ωB97M-V/SMD//B3LYP-D4 run on aqueous cleavage of the Si-Si bond of Si(BH3⁻)(SiH3)(OH)-SiH3 (a cluster model of silicon with boron) by water, 3 further explicit waters, in pure water, an alternative to the lowest path found, direct path with no adduct (remark: this method missed its lab check) finished: Gibbs free energy barrier at 25 °C (largest rise from the reactants or any preceding minimum) = 120.4 kJ mol⁻¹
DLPNO-CCSD(T)/CBS//B3LYP-D4 plus ωB97M-V/SMD solvation run on scission of the Si-N bond of Si(NH2)2F-NHSiH3 (a Si3N4 model cluster) by OH⁻ in aqueous solution, no further explicit waters, etchant at 1 mol/L, associative path (remark: this method missed its lab check; with so few waters the separated reactants lie too high, so the etchant seems too reactive; ωB97M-V's Si-N barriers are far below those from measured etch rates) finished: Gibbs free energy barrier at 25 °C (largest rise from the reactants or any preceding minimum) = 72.9 kJ mol⁻¹, log₁₀(k_TST/s⁻¹) per bond (25 °C, [etchant] = 1 M) = 0.0